DFT results

According to r2SCAN ΔSCF on r2SCAN+rVV10 geometries, a C atom (in C2H5S; bonded to 3 H and C) of the adsorbed product of the step OH* + EtSH → SEt* + H2O on amorphous SiO2 with 4.1 OH per nm² (coverage 0.69 per nm²) (remark: its lab check passed, but had no case like this; one small patch, and a learned potential made the glass; the surface is metastable, as it has a lower form; the product may have lower forms) has a binding energy E_b of the carbon 1s level with respect to the vacuum level of the surface without adsorbates (calibrated to one measured line) of 290.40 eV.
According to r2SCAN+rVV10, wurtzite-structure AlN with 25% of its cation sites occupied by Sc ((0001) film, -3% biaxial strain, Al36Sc12N48 SQS cell, homogeneous polarization switching via the h-BN-like structure) (remark: not checked against measurements) has a ferroelectric switching barrier of 529.9 meV per formula unit and an energy offset of the reversed-polarization state from the starting state, without dopant migration of 4.1 meV per formula unit.
At the harmonic transition-state theory on r2SCAN+rVV10//rev-vdW-DF2 level, BH2OC(CH3)(CHC(CH3)(O))* → BH2* + acac* on Ir(211) (acac: acetylacetonate) (remark: the same calculation in rev-vdW-DF2 missed its lab check on barriers; a bond is so stretched that an adsorbate may be little more than its pieces; the barrier may be far too high, as the path may not begin at the reactant's lowest pose; the saddle is mainly another motion than the bond's breaking; further bonds break past the saddle) shows a log10 of the forward rate constant in s⁻¹ at 200 °C of 4.6, a log10 of the forward rate constant in s⁻¹ at 300 °C of 6.0 and a log10 of the forward rate constant in s⁻¹ at 400 °C of 6.9.
At the optB88-vdW//rev-vdW-DF2 level, CH3NC(CH2)NCH_ads on ruthenium (10-11) (remark: the same calculation in rev-vdW-DF2 missed its lab check) shows a formation energy E_f with respect to gaseous CH4, NH3 and H2 of 3.41 eV.
According to r2SCAN with half a core hole, an O atom (neighbours Ga at 1.83 Å (which has 4 O), Zn at 2.03 Å (4 O), In at 2.10 Å (5 O)) in amorphous InGaZnO4 of low density (5.24 g/cm³) (defect-free, quenched sample 1, 1 eV broadening, energy scale calibrated to ZnO's measured peak) (remark: not checked against measurements; a learned potential made the glass) has an O K-edge absorption intensity at the top of peak 1 of 4 (as a cross section) of 1.01 Mb, an oxygen K-edge photoabsorption cross section at peak 2 of 4 of 0.99 Mb, an oxygen K-edge X-ray absorption cross section at peak 3 of 4 of 0.85 Mb and an O K-edge absorption cross section at the 4th of 4 peaks of 0.53 Mb.
According to DFT-r2SCAN, the Mn(Hf) defect in baddeleyite-type HfO2 (N↑ − N↓ equivalent to 3 μB at q = 0 and 4 μB at q = -1) (remark: such energies were too low in their lab check) has a photon energy of vertical emission on electron capture at charge 0, if radiative of 1.58 eV and a vertical photoionization energy for electron emission from charge state -1 of 3.92 eV.
At the r2SCAN-D4//ωB97X-D3(BJ) level, gas-phase Pt(CO)3(NH3) fragmentation yielding Pt(CO)3 and NH3 (remark: not checked against measurements) shows a 0 K bond dissociation energy of 0.31 eV.
At the r2SCAN+rVV10 level, wurtzite-structure AlN with 50% of its cation sites occupied by Y (zero stress, one Al24Y24N48 special quasirandom structure (SQS)) shows a (Z*_11 + Z*_22)/2 of Al, mean, with axis 3 along c of 2.65 e, a mean Born dynamical charge of Al along [0001] or [001] (c axis) of 2.73 e, a (Z*_11 + Z*_22)/2 of Y, mean, with axis 3 along c of 3.16 e, a mean Born dynamical charge of Y along [0001] or [001] (c axis) of 3.39 e, a (Z*_11 + Z*_22)/2 of N, mean, with axis 3 along c of -2.90 e and a mean Born dynamical charge of N along [0001] or [001] (c axis) of -3.06 e.
At the ωB97M-V/C-PCM//B3LYP-D4 level, the cleavage of the Ge–O bond by NH3 in water for the Ge(OH)3-OGe(OH)3 cluster model of GeO2 (extra explicit waters: 3, etchant: 1 M, mechanism: associative) (remark: this method missed its lab check) shows a Gibbs free energy change for forming the third intermediate (adduct) from the isolated reactants at 25 °C of 30.8 kJ mol⁻¹, a free energy of the Ge–O bond-breaking transition state TS4 relative to the isolated reactants at 25 °C of 33.5 kJ mol⁻¹ and a Gibbs energy ΔG of the post-reactive complex relative to the reactants at infinite separation (25 °C) of 11.0 kJ mol⁻¹.
According to RPBE, Co at the Cu(111)/3C-SiC(111) coincidence interface with Si-terminated SiC (interfacial solute density of one atom per 0.72 nm², 13:9 surface cells in coincidence at 13.9°, SiC side strained by -1.4% and -1.4%) (remark: the same calculation in r2SCAN missed its lab check; an idealized interface, with no sites tried inside the SiC; the conductor would break within itself first) has a ΔW_sep per solute atom (Rice-Wang), solute on the Cu fracture surface, negative for embrittlement of 0.42 eV.
At the ωB97M-V/SMD//B3LYP-D4 level, hydrolytic cleavage of the molybdenum–oxygen bond of the MoO3 model compound MoO2(OH)-OMoO2OH by H3O⁺ in aqueous acid (3 additional explicit water molecules, 1 M etchant, hydrolysis) (remark: this method missed its lab check; in ωB97M-V/SMD it lies below a neighboring minimum, so is no barrier from that side; probably too high, as the hydronium must stay beside the bond; includes the metal's uptake of water; the metal may hold too few waters; forms with a further bridge, which can be much lower, were left out) shows a ΔG_TS relative to the free reactants for Mo–O bond scission at 25 °C of 55.0 kJ mol⁻¹.
At the LAK + Landauer transport level, the bcc tungsten (110) junction containing 3.5 hydrogen atoms per square nanometre at the interface (listed in order from bottom to top, close-packed rows aligned in plane) (remark: the same calculation in r2SCAN missed its lab check on sharp joins of pure metals; an idealized interface) shows a RA of 0.202 fΩ m², a mean electron reflectivity of 12.4 % and a Landauer G/A of 0.6120 ×10¹⁵ S/m².